r²SCAN run on hexagonal LaCo6Si6 in P6/mmm finished: NN Si–Si separation = 2.26 angstrom, shortest Co–Si distance = 2.35 angstrom, shortest La–Si distance = 2.70 angstrom
r2SCAN+rVV10 run on triclinic AgCN4H4 in P-1 finished: occupation n_1s per H atom = 0.6, occupied H 1s band centre relative to the VBM = -6.55 eV
r2SCAN+U run on monoclinic Ra2NpO2(PO4)2 in C2/m finished: Vzz at the Ra nucleus = 12.4 ×10²¹ V/m², asymmetry parameter of the electric field gradient at Ra = 0.34, Vzz at the P nucleus = -2.93 ×10²¹ V/m², asymmetry parameter of the electric field gradient at P = 0.84
r²SCAN run on orthorhombic Gd3BS6 in Cmc21 finished: E_hull = 43 meV/atom, energy of cohesion = 5.45 eV/atom, D_calc = 5.07 g/cm³
r²SCAN run on trigonal SrMgPd2Si2 in P-3m1 finished: real part of the dielectric function at 633 nm = -5.4, imaginary relative permittivity (2nk) at 633 nm = 11
r2SCAN+rVV10 run on Rb4H2BrCl in P2/m finished: splitting of the top two valence bands = 0.14 eV
r2SCAN+U+rVV10 shifted to the HSE06 gap run on NaAgMnBr4 in Imma finished: refractive index in the long-wavelength limit = 1.87, optical permittivity ε_opt = 3.50, 589 nm refractive index = 1.92, long-wavelength birefringence = 0.016, refractive-index anisotropy at 589 nm = 0.021, Abbe's number = 26
r²SCAN run on tetragonal Zr2MoNi in P4/mmm finished: C11 = 234 GPa, C12 = 125 GPa, C13 = 92.9 GPa, C33 = 230 GPa, C44 = 34.1 GPa, C66 = 31.9 GPa
r2SCAN+rVV10 run on C5H9Cl5MoNO2 in P21 finished: site-projected magnetic moment of Mo = 0.37 μ_B
r²SCAN run on cubic ScAg2In in Fm-3m finished: real part of the dielectric function at 633 nm = -2.9, imaginary relative permittivity (2nk) at 633 nm = 16
r²SCAN run on monoclinic Li2BaP2O7 in C2/c finished: Pugh ratio (K/G) = 1.65, compressional wave velocity = 5.55 km/s, speed of sound (transverse waves) = 3.22 km/s, mean acoustic wave velocity = 3.57 km/s, Debye temperature = 459 K, amorphous limit of the lattice thermal conductivity = 1.2 W m-1 K-1
r²SCAN run on Ti3Fe5P4 in Pm finished: magnetization M = 0.00 μB per atom
r²SCAN run on tetragonal Ca2Rh5InGa2 in P4/mbm finished: occupation n_4s per Ga atom = 1.2, Ga 4s-band center vs. EF (occupied states) = -7.15 eV, occupation n_4p per Ga atom = 2.2, Ga 4p-band center vs. EF (occupied states) = -3.24 eV
r2SCAN+rVV10 shifted to the HSE06 gap run on orthorhombic CsSrAs in Pnma finished: calculated energy difference ΔE (absorption onset minus band gap) = 0.16 eV, photon energy hν at the 10 per micron onset of direct absorption = 2.83 eV, coefficient of direct absorption for 589 nm light = 0.00 per μm, ideal PCE at 0.5 μm absorber thickness (direct transitions only) = 14.2 %
r2SCAN+rVV10 run on triclinic LiTl(IO3)4 in P-1 finished: mean atoms-in-molecules (AIM) basin volume for Li = 3.2 Å^3, mean atoms-in-molecules (AIM) basin volume for Tl = 15.4 Å^3, mean atoms-in-molecules (AIM) basin volume for I = 16.4 Å^3, mean atoms-in-molecules (AIM) basin volume for O = 15.7 Å^3
r2SCAN shifted to the HSE06 gap run on Mg2PSe in Cm finished: refractive index along the b axis at 589 nm = 2.41, index of refraction at 589 nm along a principal axis tilted 17° from a = 2.48, principal refractive index at 589 nm (axis inclined 28° to c) = 2.65